Computed values

Q: What does r2SCAN meta-GGA give for KSO3Cl (Pnma)?
A: The energy above hull (E_hull) is 0.0 meV per atom, the energy of cohesion is 3.88 eV per atom and the density ρ is 2.37 g/cm3.

Q: What does r2SCAN+rVV10 give for KTlIn2Te4 (potassium thallium indium telluride) (I422)?
A: The K 3p orbital occupancy per atom is 6.0, the centroid of the occupied K 3p PDOS (E_VBM = 0) is -13.63 eV, the Tl 6s orbital occupancy per atom is 1.9, the centroid of the occupied Tl 6s PDOS (E_VBM = 0) is -4.58 eV, the Tl 6p orbital occupancy per atom is 1.1 and the In 5s orbital occupancy per atom is 1.1.

Q: What does r2SCAN+rVV10 give for SnCaSe2F (P4/nmm)?
A: The DOS at EF is 0.12 per eV per atom.

Task: estimate the r2SCAN + SOC result for C15H17N3O3 (P-1).
Answer: VB spin splitting 0.00 meV, VB spin-splitting coefficient α 0.00 eV Å, conduction-band spin splitting Δc 0.00 meV and linear spin-splitting coefficient of the conduction band 0.00 eV Å

Q: What does r2SCAN meta-GGA give for Pd8Sb2Se (C2/m)?
A: The interband ε2 at 3 eV is 11 and the interband ε2 at 5 eV is 6.0.

Q: What does r2SCAN meta-GGA give for HfTi2Co4As4 (hafnium titanium cobalt arsenide) (Pm)?
A: The mean Bader atomic volume of hafnium is 13.0 Å3, the mean Bader atomic volume of titanium is 10.2 Å3, the mean Bader atomic volume of cobalt is 12.7 Å3 and the mean Bader atomic volume of arsenic is 19.5 Å3.

Task: estimate the r2SCAN meta-GGA result for LaCe2CuN4 (Cmcm).
Answer: c-axis hole mass mh,c 1.6 m_0, effective hole mass parallel to a 2.1 m_0 and hole effective mass along b 8.8 m_0

Q: What does r2SCAN+rVV10 give for C4H12Cl9NW3 (P-3m1)?
A: The N 2p orbital occupancy per atom is 2.4, the centroid of the occupied N 2p PDOS (E_VBM = 0) is -7.33 eV, the H 1s orbital occupancy per atom is 0.6, the centroid of the occupied H 1s PDOS (E_VBM = 0) is -6.40 eV, the W 5d orbital occupancy per atom is 4.4 and the centroid of the occupied W 5d PDOS (E_VBM = 0) is -3.38 eV.

Task: estimate the r2SCAN meta-GGA result for Fe2NiPt3 (Cmmm).
Answer: DOS(EF) (with SOC) 0.69 per eV per atom and atomization energy per atom with SOC 5.16 eV per atom

Q: What does r2SCAN meta-GGA give for Ti6NbSb (titanium niobium antimonide) (Amm2)?
A: The G is 40.3 GPa, the Young's modulus is 108 GPa, the Poisson's ratio is 0.34, the density ρ is 5.87 g/cm3, the hydrostatic bulk modulus is 113 GPa and the AU is 2.4.

Q: What does r2SCAN meta-GGA give for Zr3GeC (Cmcm)?
A: The orbital-resolved DOS at EF for Zr 4d (eV⁻¹ per Zr atom) is 0.68, the orbital-resolved DOS at EF for Ge 4s (eV⁻¹ per Ge atom) is 0.011, the orbital-resolved DOS at EF for Ge 4p (eV⁻¹ per Ge atom) is 0.18 and the orbital-resolved DOS at EF for C 2p (eV⁻¹ per C atom) is 0.083.

Q: What does r2SCAN meta-GGA give for the Np-Rh-Zn compound NpRh3Zn2 (P-3m1)?
A: The EFG Vzz (Zn) is 0.18 ×10²¹ V/m², the EFG asymmetry parameter η at the Zn site is 0.00, the abs(CQ) for Zn is 0.533 MHz and the highest-frequency Zn NQR line is 0.160 MHz.

Task: estimate the r2SCAN meta-GGA result for Zn2Sb (zinc antimonide) (C2/m).
Answer: plasma energy ħω_p 6.74 eV, root-mean-square Fermi velocity 10.4 ×10⁵ m/s, ρ0 × λ 12.2 ×10⁻¹⁶ Ω m², ωp,min 4.59 eV, ħω_p (max) 9.17 eV and resistivity × MFP along the best axis 7.25 ×10⁻¹⁶ Ω m²

Q: What does r2SCAN meta-GGA give for the Ba-Pd-In compound Ba3PdIn (C2/m)?
A: The plasma energy ħω_p is 1.80 eV, the root-mean-square Fermi velocity is 3.06 ×10⁵ m/s, the ρ0 × λ is 50.8 ×10⁻¹⁶ Ω m², the ωp,min is 1.21 eV, the ħω_p (max) is 2.52 eV and the resistivity × MFP along the best axis is 29.8 ×10⁻¹⁶ Ω m².

Q: What does r2SCAN meta-GGA give for FeRhCu (P4/nmm)?
A: The plasma energy ħω_p is 5.45 eV, the root-mean-square Fermi velocity is 5.33 ×10⁵ m/s, the ρ0 × λ is 10.9 ×10⁻¹⁶ Ω m², the ωp,min is 5.00 eV, the ħω_p (max) is 5.66 eV and the resistivity × MFP along the best axis is 9.39 ×10⁻¹⁶ Ω m².

Q: What does r2SCAN meta-GGA give for LuNi4P2 (lutetium nickel phosphide) (P42/mnm)?
A: The 11 component of the elastic stiffness tensor in Voigt notation is 267 GPa, the 12 component of the elastic stiffness tensor in Voigt notation is 135 GPa, the 13 component of the elastic stiffness tensor in Voigt notation is 149 GPa, the 33 component of the elastic stiffness tensor in Voigt notation is 301 GPa, the 44 component of the elastic stiffness tensor in Voigt notation is 102 GPa and the 66 component of the elastic stiffness tensor in Voigt notation is 91.4 GPa.

Q: What does r2SCAN meta-GGA give for Na2MgSiO4 (Pc)?
A: The Si 3p orbital occupancy per atom is 0.9, the centroid of the occupied Si 3p PDOS (E_VBM = 0) is -3.31 eV, the O 2p orbital occupancy per atom is 5.3 and the centroid of the occupied O 2p PDOS (E_VBM = 0) is -1.77 eV.

Q: What does r2SCAN+rVV10 shifted to the HSE06 gap give for C22H36N4O12 (P-1)?
A: The refractive index (589 nm, 41° from c) is 1.52, the index of refraction at 589 nm for light polarized almost perpendicular to the ac-plane is 1.63 and the real part of the refractive index at 589 nm with the electric field 42° off the a axis is 1.77.

Task: estimate the r2SCAN meta-GGA result for ordered Nb2Sn0.5Si0.5C (P-6m2).
Answer: wavelength of the dip in R(λ) 460 nm and reflectivity at the dip wavelength 46 %

Q: What does r2SCAN meta-GGA give for Ba2AgSbO6 (I4/m)?
A: The 16 component of the elastic stiffness tensor in Voigt notation is 0.7 GPa.

Task: estimate the r2SCAN+U result for Cs3CoF5 (cesium cobalt fluoride) (I4/mcm).
Answer: electron effective mass in the ab plane 40 m_0 and electron effective mass along the c axis 6.0 m_0

Q: What does r2SCAN meta-GGA give for the Rh-Cu-Al compound Rh2CuAl8 (C2/m)?
A: The interband ε2 at 3 eV is 21 and the interband ε2 at 5 eV is 8.7.

Task: estimate the r2SCAN+rVV10 result for Y6MgTe8 (yttrium magnesium telluride) (Fm-3m).
Answer: distance between the nearest magnesium and tellurium atoms 3.02 Å and distance between the nearest yttrium and tellurium atoms 3.06 Å

Q: What does r2SCAN meta-GGA give for the Ni-Pd-Cu compound Ni2Pd2Cu (Cmmm)?
A: The volume is 12.7 Å3/atom.

Task: estimate the r2SCAN meta-GGA result for BaCa5Au6 (P2/m).
Answer: G 19.1 GPa, Young's modulus 50.9 GPa, Poisson's ratio 0.33, density ρ 8.47 g/cm3, hydrostatic bulk modulus 50.2 GPa and AU 0.09

Q: What does r2SCAN meta-GGA give for the Sc-Rh-Cu-Ga compound Sc4RhCu2Ga (R-3m) (remark: metallic, and in good metals electrons carry most of the heat)?
A: The Pugh's ratio B/G is 2.24, the P-wave velocity VP is 5.37 km/s, the vt is 2.84 km/s, the average sound speed v_avg is 3.17 km/s, the T_Debye is 365 K and the theoretical minimum κL is 0.92 W/mK.

Q: What does r2SCAN meta-GGA give for Fe2CuZn (Cmm2)?
A: The DOS at EF is 0.39 per eV per atom.

Q: What does r2SCAN meta-GGA give for Y2Ir6B (Fm-3m)?
A: The orbital-resolved DOS at EF for Y 4d (eV⁻¹ per Y atom) is 0.18, the orbital-resolved DOS at EF for Ir 5d (eV⁻¹ per Ir atom) is 0.44 and the orbital-resolved DOS at EF for B 2p (eV⁻¹ per B atom) is 0.11.

Task: estimate the r2SCAN meta-GGA result for Ta3Be2B4 (tantalum beryllium boride) (C2/m).
Answer: volume 9.6 Å3/atom

Task: estimate the r2SCAN meta-GGA result for the Ba-Ca-Sn compound BaCaSn (Pnma).
Answer: mean Bader atomic volume of barium 33.5 Å3, mean Bader atomic volume of calcium 17.7 Å3 and mean Bader atomic volume of tin 63.3 Å3

Q: What does r2SCAN meta-GGA give for Mg3Pd20Si6 (magnesium palladium silicide) (Fm-3m)?
A: The volume is 15.1 Å3/atom.

Q: What does r2SCAN+rVV10 give for ordered La2BiTe0.5Se0.5 (P2/m)?
A: The reflectivity at 450 nm is 35 %, the reflectivity at 550 nm is 32 %, the reflectivity at 633 nm is 30 % and the reflectivity at 650 nm is 30 %.